copper(II) cyanamide (CuCN2) (Cmcm), constrained to the NiCN2 lattice by PBEsol+SOC -> density of states within about 0.4 eV of the Fermi energy 0.536 states/eV per atom
Co1 Nb1 (P4/mmm) by DFT (r2SCAN) -> density of states within about 0.4 eV of the Fermi energy 1.054 states/eV per atom, ω_max(Γ) of the simulation cell 276.8 1/cm